Simulation summary

Calculations on the Ge_Zr defect in m-zirconium oxide (charge 0, atom: O with 1 Ge at 1.86 Å and 2 Zr at 2.08 to 2.19 Å, 1.9 Å from the defect) with r2SCAN ΔSCF (remark: such values missed their lab check) yield a ΔE_B(O 1s) relative to the same site in the perfect lattice of 0.27 eV, an O 1s XPS chemical shift vs. the mean of all oxygen sites in the defect-free crystal of 0.04 eV, an initial-state O 1s binding-energy shift with respect to the corresponding site in the pristine crystal of 0.22 eV and a ΔE_B(O 1s) due to final-state effects (vs. the same site in the pristine host) of 0.05 eV.
Calculations on the (Vac_Ga + Mg_Zn) complex in monoclinic indium gallium zinc oxide (P2/m, no. 10) (Ga and Zn ordered in rows, charge -3, atom: O with 1 Ga at 1.79 Å, 1 Zn at 1.88 Å and 1 Mg at 1.99 Å, 2.0 Å from the defect) with PBEsol ΔSCF on r2SCAN geometries (remark: such values missed their lab check) yield a ΔE_B(O 1s) relative to the same site in the perfect lattice of -2.07 eV and an O 1s XPS chemical shift vs. the mean of all oxygen sites in the defect-free crystal of -1.80 eV.
With HSE06 ΔSCF, we obtain for an O atom (bonded to 2 Ga at 1.84 to 1.91 Å and 1 In at 2.16 Å; 3.1 Å into the amorphous InGa3Zn2O8 from the interface) in a stack of amorphous HfO2 on amorphous InGa3Zn2O8 (remark: atoms' shifts narrowly missed their lab check; one small model of the interface) a core-level shift (CLS) of O 1s from its mean binding energy at interior sites of the amorphous InGa₃Zn₂O₈ of -0.81 eV.
With r2SCAN ΔSCF, we obtain for an O atom (neighbours Zn at 1.96 Å (which has 4 O), Zn at 2.04 Å (5 O), In at 2.07 Å (5 O), Zn at 2.08 Å (4 O); 2.49 Å from the defect) at interstitial H (charge -1; as H on metal; nearest metals Ga at 1.5 Å, Ga at 2.3 Å, Zn at 2.5 Å, Zn at 3.0 Å and Ga at 3.1 Å) in a-In–Ga–Zn–O with cation ratio In:Ga:Zn = 1:1:4 (remark: not checked against measurements; a learned potential made the glass; usually not the lowest form at this charge; without the cell's charged background, about 0.2 eV higher per unit of positive charge) an O 1s core-level shift (CLS) from the mean O binding energy in the pristine film of -0.65 eV.
Calculations on an O atom (bonded to 2 Si at 1.56 to 1.75 Å with an angle of 161°; 2.3 Å from the defect's centre; 4.9 Å into the amorphous SiO2 from the interface) at interstitial H (charge -1; 5.3 Å into the amorphous SiO2 from the interface) in a stack of SiO2 on Si(001) under 1.5% biaxial tension with HSE06 ΔSCF (remark: atoms' shifts narrowly missed their lab check; one small model of the interface) yield a XPS binding-energy shift of O 1s from the same atom's defect-free value of -2.77 eV.
With PBEsol ΔSCF on r2SCAN+rVV10 geometries, we obtain for an O atom (in ClMoO2; bonded to Mo; accepting an H bond from S; one of 2 alike) of the adsorbed product of the step S-H* + MoO2Cl2 → S-MoO2Cl* + HCl on zinc-blende ZnS(110), with one H2S for each top Zn, a third of them split into SH and H (coverage 0.82 per nm²) (remark: not checked against measurements; the surface is metastable, as it has a lower form; the product may have lower forms; less sure, as electrons probably drifted into a level that the hole pulls down) an O 1s core-level shift (CLS) from the line of O bound to Mo in gas-phase MoO₂Cl₂ of -2.84 eV.
With r2SCAN ΔSCF on HSE06 geometries, we obtain for an O atom (bonded to 2 Hf at 2.13 to 2.22 Å and 2 Zr at 2.20 to 2.26 Å; 4.9 Å from the defect's centre; 2.4 Å into the orthorhombic Hf0.5Zr0.5O2 from the interface) at an O vacancy (charge 0; 2.1 Å into the amorphous SiO2 from the interface) in a stack of orthorhombic-phase (100) Hf₀.₅Zr₀.₅O₂ on top of a-SiO₂ (remark: atoms' shifts narrowly missed their lab check; one small model of the interface; the alloy is an ordered stand-in) a XPS binding-energy shift of O 1s from the same atom's defect-free value of -0.02 eV.
With PBEsol ΔSCF on r2SCAN+rVV10 geometries, we obtain for an O atom (in O2; bonded to O) of reacted O3 (split into O2 (on Si) and H2NO (with NH2 from the slab, with no bond to the surface)) on β-Si₃N₄(0001) surface with 6.0 NH₂ and 6.0 NH groups per nm² (coverage 0.67 per nm²) (remark: not checked against measurements; other products may be lower; less sure, as electrons probably drifted into a level that the hole pulls down) a core-level O 1s binding-energy shift (relative to O bonded to 2 O in gaseous O3) of -11.30 eV.